Computed values

HSE06 with spin–orbit coupling predicts that electrons in scheelite-type BaWO4 has a thermopower at 600 K for a doping level of 1e+18 cm⁻³ of -781 μV/K, a thermopower at 600 K for a doping level of 1e+19 cm⁻³ of -583 μV/K, a thermopower at 600 K for a doping level of 1e+20 cm⁻³ of -386 μV/K and a thermopower at 600 K for a doping level of 1e+21 cm⁻³ of -196 μV/K. HSE06 with spin–orbit coupling gives holes in tungsten molybdenum sulfide (WMo2S6) (space group P3m1) a thermopower at 900 K for a doping level of 1e+18 cm⁻³ of 607 μV/K, a thermopower at 900 K for a doping level of 1e+19 cm⁻³ of 410 μV/K, a thermopower at 900 K for a doping level of 1e+20 cm⁻³ of 223 μV/K and a thermopower at 900 K for a doping level of 1e+21 cm⁻³ of 80 μV/K. r2SCAN+U and HSE06 gives CaLaMnNbO6 (space group Pc) a max. thickness-shear k² of 0.6 %, a maximum effective transverse piezoelectric stress constant of a clamped thin film of 0.65 C m⁻² and a largest energy harvesting figure of merit e31,f²/ε of 1.4 GPa. r2SCAN and HSE06 predicts that CuSeO4·H2O (space group P-1) has a static relative permittivity of 6.3. r2SCAN with spin–orbit coupling predicts that electrons in intermetallic Li2IrIn (space group F-43m) (remark: The undoped crystal's own electrons and holes change the coefficient by 10 μV/K or more up to 10²¹ per cm³ at 300 K, up to 10²¹ at 600 K and up to 10²¹ at 900 K, and the second set's often at heavier doping and lower temperature too. Those values hang on the overlap, and on giving electrons and holes the same relaxation time. HSE06 gives these bands no gap) has a thermopower at 300 K for a doping level of 1e+18 cm⁻³ of -5 μV/K, a thermopower at 300 K for a doping level of 1e+19 cm⁻³ of -5 μV/K, a thermopower at 300 K for a doping level of 1e+20 cm⁻³ of -5 μV/K and a thermopower at 300 K for a doping level of 1e+21 cm⁻³ of -4 μV/K. r2SCAN predicts that lithium magnesium aluminum fluoride (LiMgAlF6) (space group P321) has an electron Fröhlich coupling constant of 3.47, an e⁻ polaron binding energy of 269 meV, a polaron mass for electrons of 1.2 m₀ and a mean longitudinal optical phonon energy of 74 meV. HSE06 with spin–orbit coupling predicts that Ag2SnSe2S (space group Cmc21) has an intrinsic S at 600 K of -539 μV/K and an intrinsic S at 900 K of -352 μV/K. r2SCAN gives magnesium carbide (MgC2) (space group P42/mnm) (remark: has imaginary modes) a largest imaginary phonon frequency of -118 cm-1 and a highest lattice vibrational frequency of 1979 cm-1.